First-principles data

Q: What does transition-state theory with Eckart tunneling on r2SCAN-D4//ωB97X-D3(BJ) give for the vapor-phase conversion of Ni(CO)₃ into NiH(CH₃)(CO)₃ via CH₄ oxidative addition (remark: the same calculation in ωB97M-V missed its lab check on rates; a far lower saddle may exist; may be far slower at low pressure)?
A: The log₁₀ of the second-order rate constant (cm³ molecule⁻¹ s⁻¹) in the infinite-pressure limit at 100 °C is -40.9, the log₁₀ of the second-order rate constant (cm³ molecule⁻¹ s⁻¹) in the infinite-pressure limit at 200 °C is -34.9, the log₁₀ of the second-order rate constant (cm³ molecule⁻¹ s⁻¹) in the infinite-pressure limit at 300 °C is -31.0 and the log₁₀ of the second-order rate constant (cm³ molecule⁻¹ s⁻¹) in the infinite-pressure limit at 400 °C is -28.2.

Q: What does harmonic transition-state theory on RPBE//rev-vdW-DF2 give for CHC* → C2* + H* on Al/Co-terminated CoAl(110) (remark: the program warned about an electronic state)?
A: The log10 kb (s⁻¹ per site, unit coverages) at 300 °C is 4.4.

Task: estimate the RPBE result for Ir self-diffusion along the Σ7 (321)[-111] symmetric tilt grain boundary in fcc Ir (remark: the same calculation in r2SCAN missed its lab check).
Answer: activation enthalpy of diffusion in the [1̄11] direction, including any defect formation enthalpy 1.93 eV, activation enthalpy of diffusion in the [14̄5] direction, including any defect formation enthalpy 2.51 eV and change in diffusion activation energy from bulk to boundary (direction of lowest activation energy) -2.14 eV

Task: estimate the ωB97M-V//ωB97X-D3(BJ) result for the gas-phase dissociation Zn(acac)⁺ → Zn + acac⁺ (rearranged) (acac: acetylacetonato) (remark: not checked against measurements).
Answer: ΔE of dissociation at 0 K 3.14 eV

Task: estimate the scalar-relativistic ωB97M-V result for the Mg + Ba system (two neutral atoms in free space) (lowest electronic state found, relative to the separated-atom limit) (remark: not checked against measurements).
Answer: interaction potential at an internuclear distance of 0.5 Å 1244.0 eV, interaction potential at an internuclear distance of 0.6 Å 740.1 eV, interaction potential at an internuclear distance of 0.7 Å 453.9 eV, interaction potential at an internuclear distance of 0.8 Å 283.2 eV, interaction potential at an internuclear distance of 0.9 Å 184.4 eV and interaction potential at an internuclear distance of 1 Å 126.3 eV

Task: estimate the DFT-r2SCAN result for a N interstitial neighboring a Sn dopant on a Hf site in monoclinic hafnium oxide (P2₁/c, #14) (-3 charge state, on the oxygen site with 3 hafnium neighbors between 2.04 and 2.14 Å).
Answer: O Bader charge (one atom, 1.7 Å from the defect center) -1.28 e, Hf Bader charge (one atom, 1.9 Å from the defect center) 2.58 e, Hf Bader charge (one atom, 2.0 Å from the defect center) 2.57 e, O Bader charge (one atom, 2.3 Å from the defect center) -1.35 e, O Bader charge (one atom, 2.4 Å from the defect center) -1.30 e and O Bader charge (one atom, 2.7 Å from the defect center) -1.34 e

Task: estimate the HISS result for a vanadium interstitial in diamond cubic silicon (μ_tot(q = +1) = 4 μB, μ_tot(q = 0) = 5 μB) (remark: the spin is unsure; this level is far from its measurements; such values missed their lab check).
Answer: E(q = +1, Req of q = 0) − E(q = +1, Req of q = +1) 0.04 eV, Huang–Rhys factor S for relaxation in charge state +1 from the geometry of charge state 0 1.2, ħΩ (charge +1, +1/0 configuration coordinate) 32 meV, E(q = 0, Req of q = +1) − E(q = 0, Req of q = 0) 0.04 eV, Huang–Rhys factor S for relaxation in charge state 0 from the geometry of charge state +1 1.2 and ħΩ (charge 0, +1/0 configuration coordinate) 31 meV

Q: What does r2SCAN + a Boltzmann size-effect model give for AlB2-type VB2 (P6/mmm) ((11-20) top surface, current in that plane and perpendicular to [0001], single crystal with fully diffuse surfaces) (remark: not checked against measurements; its bulk resistivity comes from a calculation that missed its lab check)?
A: The electrical resistivity as a 5 nm thin film at 295 K is 16.0 uOhm cm, the electrical resistivity as a 10 nm thin film at 295 K is 12.5 uOhm cm and the electrical resistivity as a 20 nm thin film at 295 K is 10.6 uOhm cm.

Task: estimate the HSE06 ΔSCF on r2SCAN geometries result for a Ga atom (neighbours O at 1.83, 1.83, 1.84 and 1.87 Å; nearest metal Zn at 3.10 Å; 2.27 Å from the defect) at interstitial H (charge +1; as a hydroxyl; nearest metals Ga at 2.3 Å, Zn at 2.3 Å, Ga at 2.4 Å, Ga at 2.6 Å and Zn at 2.8 Å) in amorphous Ga-Zn-O with Ga:Zn = 1:1 (remark: not checked against measurements; a learned potential made the glass; without the cell's charged background, about 0.2 eV higher per unit of positive charge).
Answer: gallium 2p core-level binding energy minus its mean value in the film without defects 0.58 eV

Task: estimate the DFT-r2SCAN result for a Ga dangling bond (backed by two As and one O) near the interface of Al2O3 on Ga-terminated GaAs(001) (0.8 Å into the GaAs from interface 1, the upper cation-terminated (001) face of GaAs against Al2O3, total charge 0, reaction: Ga• + H2O → Ga-OH + H) (remark: one path at one site in one model; the released atom ends up bonded, not free; an end point may not be fully relaxed; not checked against measurements).
Answer: transition-state energy, ETS, with the bare neutral dangling bond and H₂O in the gas phase as the energy zero 0.24 eV

Task: estimate the rev-vdW-DF2//r2SCAN+rVV10 result for the etch step (*O)3Si(CH3) + HF(g) + H2O(g) → (*O)2SiF(CH3) + *OH + H2O(g) (HF breaking the Si-O back bond, with H2O as the proton's relay) on α-cristobalite SiO2(101) with 4.9 single silanols per nm² (1.63 nm² cell) (remark: r2SCAN+rVV10 missed its lab check on barriers).
Answer: ΔE‡ relative to the adsorbed reactants 1.68 eV, barrier height relative to the separated reactants 0.36 eV and activation energy Ea of the reverse reaction from an intermediate 0.12 eV

Task: estimate the rev-vdW-DF2 result for cyclo[CCHCH(O)CHCHCH]* + O* → cyclo[CCCH(O)CHCHCH]* + OH* on Rh(211).
Answer: breaking C-H bond distance at the TS 1.51 Å, H–O distance in the transition state, forming bond 1.15 Å, ν_imag of the transition state (magnitude, slab frozen) 1035 cm-1, total net Bader charge of the adsorbed species in the TS geometry -1.30 e and ZPE correction to Ea,fwd -0.14 eV

Task: estimate the PBEsol (partly with r2SCAN force constants) + T-matrix and Boltzmann transport result for a Ca dopant on an In site in zinc-blende indium arsenide (F4̄3m, #216) (N_defect = 1e20 cm^-3, charge state -1, free-carrier scattering omitted) (remark: the same calculation in r2SCAN missed its lab check on dopants that give free carriers; the defect's scattering is probably a little low; the host's gap nearly or wholly closes in this functional).
Answer: suppression of the phonon thermal conductivity at 300 K 54 % and increase in inverse thermal conductivity at 300 K 57 m K/kW

Q: What does PBEsol + defect scattering theory give for an Al dopant on a Co site in cubic cobalt disilicide (Fm3̄m, #225) (remark: not checked against measurements)?
A: The residual resistivity increase per at.% of defects, dilute limit is 4.80 μΩ cm per at.%.

Q: What does r2SCAN-D4//ωB97X-D3(BJ) give for gaseous Ni(EtCp)H (name: (ethylcyclopentadienyl)hydridonickel) (remark: not checked against measurements; the double hybrid and the other functionals disagree)?
A: The E(neutral) − E(anion) with both at the neutral equilibrium geometry is 0.97 eV and the adiabatic electron affinity EA_ad is 1.05 eV.

Q: What does PBEsol + non-self-consistent spin-orbit coupling on rescaled r2SCAN geometries give for a suspended (100)-oriented film, 2.93 nm in thickness, of cubic Pt-Al compound PtAl (P2₁3, #198) (at 300 K, transport along the better-conducting in-plane <100> axis, 24 atomic layers thick, two Al/Pt surfaces each cut 0.92 Å above the adjacent Al/Pt layer) (remark: not checked against measurements)?
A: The ballistic conductance divided by width (Gb/W) is 6.35 G₀/nm, the Sharvin conductance per unit area is 0.168 ×10¹⁵ S/m², the ballistic conductance per unit area normalised by its bulk value is 0.852 and the ratio of electrical conductivity to that of the bulk for a common constant relaxation time is 0.815.